Calculated properties

Compound  Symmetry  Case  Functional  Remark  Result
A15 Fe  -  neutral iron vacancy (V_Fe) (14-fold site), 32-site supercell, all Δμ = 0 relative to the elemental phases  DFT (r2SCAN)  -  formation energy 1.9 eV
delafossite ScAgO2  -  -  r2SCAN+D3(BJ)  -  volume 14 Å³/atom
RhPt2Cu8  C2/m  (100) surface, 12.7 Å film  r2SCAN+rVV10  doubtful: it includes the strain energy of another functional's geometry  surface energy 2.5 J/m2
MgNi3  P63/mmc  (0001) surface, 8.2 Å film  CHGNet 0.3.0 (machine-learned potential)  -  surface energy 1.3 J/m2
W2S3Te  -  tungsten-site vanadium (next to 5 S and 1 Te) in a sheet, 1/12 substitution  HISS  doubtful  electron affinity 5.6 eV
Cd2HgS3  Cmc21  (100) surface, 18.6 Å film  Stillinger-Weber (force field)  -  surface energy 0.9 J/m2
orthorhombic BaSn2F5I  Pmma, orthorhombic  neutral iodine-site vacancy (V_I), 36-site supercell, all Δμ = 0 relative to the elemental phases  DFT (PBEsol)  -  formation energy 3.0 eV
ZrAlMoN3  I4mm  -  rev-vdW-DF2  -  density of states within about 0.4 eV of the Fermi level 0.413 states/eV per atom
orthorhombic ZrPd2Cu  Pmmn, orthorhombic  (100)-oriented surface, thickness t = 4.6 Å  DFT (PBEsol)  -  work function 4.7 eV
orthorhombic LaRh2Zn5  Immm, orthorhombic  (010)-oriented surface, thickness t = 11.2 Å  hybrid DFT (HSE06)  doubtful  density of states within about 0.2 eV of the Fermi level 0.348 states/eV per atom
stannite-type Cu2CdGeTe4  -  cadmium-site rhodium (Rh_Cd), 1/4 substitution  r2SCAN+D3(BJ)-ATM  -  substitution energy 1.2 eV
cubic ZrTi3Ni4Ge4  P-43m, cubic  -  RPA@r2SCAN  -  formation energy -0.7 eV/atom